DFT results

According to DFT (r2SCAN), the WNbGe2Si2(100) surface [No. 12] (slab thickness = 8.1 Å) has a surface energy σ of 1.7 J/m².

According to DFT (PBEsol), the (10-10) surface of MoP [P63/mmc] (8.3 Å film) (remark: doubtful: it includes the strain energy of another functional's geometry) has a surface energy σ of 1.9 J/m².

At the PET-OMat-S (machine-learned potential) level, the Al3As2Sb(11-20) surface [No. 156] (slab thickness = 6.3 Å) shows a surface energy σ of 0.6 J/m².

According to PW91, the Mo2WTa(110) surface [No. 225] (slab thickness = 4.5 Å) (remark: doubtful: it includes the strain energy of another functional's geometry) has a surface energy σ of 2.9 J/m².

According to DFT (PBEsol), the TaSiC2(10-10) surface [No. 186] (slab thickness = 11.1 Å) has a surface energy σ of 1.8 J/m².

At the DFT-LDA level, the Cu3Sc(100) surface [No. 139] (slab thickness = 7.9 Å) (remark: doubtful: it includes the strain energy of another functional's geometry) shows a surface energy σ of 1.7 J/m².

According to AM05, a (010) slab of alumotantite (aluminum tantalate) (slab thickness = 16.9 Å) (remark: doubtful: it includes the strain energy of another functional's geometry) has a surface energy σ of 1.4 J/m².

At the PET-OMAD-S (machine-learned potential) level, a (010) slab of TiSi (titanium monosilicide) [No. 65] (slab thickness = 8.3 Å) shows a surface energy σ of 1.3 J/m².

At the RPBE level, the (11-20) surface of BiRuO3 [R3c] (8.7 Å film) (remark: doubtful: it includes the strain energy of another functional's geometry) shows a surface energy σ of 0.7 J/m².

At the DFT (r2SCAN) level, the Ba3P4(010) surface [No. 43] (slab thickness = 4.6 Å) shows a surface energy σ of 0.5 J/m².

According to DFT (r2SCAN), the VTiO4(010) surface [No. 31] (slab thickness = 3.7 Å) (remark: doubtful: it includes the strain energy of another functional's geometry) has a surface energy σ of 0.6 J/m².

At the MEAM (force field) level, the (11-20) surface of Bh CoPt [P-6m2] (8.0 Å film) shows a surface energy σ of 2.3 J/m².

At the DFT (PBE) level, the Ru3LaSiSb(11-20) surface [No. 187] (slab thickness = 8.6 Å) (remark: doubtful: it includes the strain energy of another functional's geometry) shows a surface energy σ of 1.3 J/m².

At the DFT (PBEsol) level, the PtRb2C2(11-20) surface [No. 164] (slab thickness = 5.5 Å) (remark: doubtful: it includes the strain energy of another functional's geometry) shows a surface energy σ of 0.2 J/m².

According to r²SCAN+rVV10, the thortveitite-type magnesium pyroarsenate(110) surface (slab thickness = 15.3 Å) (remark: doubtful: it includes the strain energy of another functional's geometry) has a surface energy σ of 0.8 J/m².

According to SevenNet-l3i5 (machine-learned potential), a (11-20) slab of BiSb (bismuth antimonide) [No. 160] (slab thickness = 6.7 Å) has a surface energy σ of 0.4 J/m².

According to MACE-MPA-0 (machine-learned potential), the (001) surface of CsSbO2 [C2/c] (7.1 Å film) has a surface energy σ of 0.3 J/m².

According to DFT (PBEsol), the δ′-niobium nitride(10-10) surface [No. 194] (slab thickness = 5.1 Å) has a surface energy σ of 2.5 J/m².

At the r²SCAN+rVV10 level, the AlIn3P4(010) surface [No. 8] (slab thickness = 8.3 Å) (remark: doubtful: it includes the strain energy of another functional's geometry) shows a surface energy σ of 0.9 J/m².

According to RPBE, the (100) surface of orthorhombic PtSi [Pnma] (11.2 Å film) (remark: doubtful: it includes the strain energy of another functional's geometry) has a surface energy σ of 1.4 J/m².

According to AM05, the TiHfGe2(010) surface [No. 38] (slab thickness = 5.7 Å) (remark: doubtful: it includes the strain energy of another functional's geometry) has a surface energy σ of 1.8 J/m².

According to DFT (PBE), the Ge5Si2C(11-20) surface [No. 156] (slab thickness = 9.4 Å) (remark: doubtful: it includes the strain energy of another functional's geometry) has a surface energy σ of 0.2 J/m².

According to PW91, the rock-salt scandium antimonide(001) surface (slab thickness = 11.8 Å) (remark: doubtful: it includes the strain energy of another functional's geometry) has a surface energy σ of 0.5 J/m².

According to DFT (PBEsol), the TiZrSr2O6(100) surface [No. 87] (slab thickness = 8.4 Å) has a surface energy σ of 1.1 J/m².

According to DFT-LDA, the Zr2Au(001) surface [No. 139] (slab thickness = 22.8 Å) has a surface energy σ of 2.4 J/m².

At the DFT (PBE) level, the (100) surface of WGeSi [P4/nmm] (6.5 Å film) (remark: doubtful: it includes the strain energy of another functional's geometry) shows a surface energy σ of 2.2 J/m².

According to DFT (r2SCAN), a (110) slab of NbP (niobium phosphide) [No. 109] (slab thickness = 10.6 Å) (remark: doubtful: it includes the strain energy of another functional's geometry) has a surface energy σ of 2.2 J/m².

At the DFT (PBE) level, a (101) slab of SrFe2As2 (Sr-122) [No. 139] (slab thickness = 3.8 Å) (remark: doubtful) shows a surface energy σ of 1.1 J/m².

At the DFT (PBEsol) level, the (110) surface of chalcopyrite AgInS2 [I-42d] (6.2 Å film) shows a surface energy σ of 0.4 J/m².

According to DFT (PBE), the CdLaCsN2(100) surface [No. 36] (slab thickness = 7.4 Å) (remark: doubtful: it includes the strain energy of another functional's geometry) has a surface energy σ of 0.7 J/m².

According to DFT (PBE), the Zr3HfO8(001) surface [No. 71] (slab thickness = 3.5 Å) has a surface energy σ of 1.8 J/m².

At the DFT (PBE) level, the TiSiC2(11-20) surface [No. 160] (slab thickness = 6.3 Å) (remark: doubtful: it includes the strain energy of another functional's geometry) shows a surface energy σ of 2.0 J/m².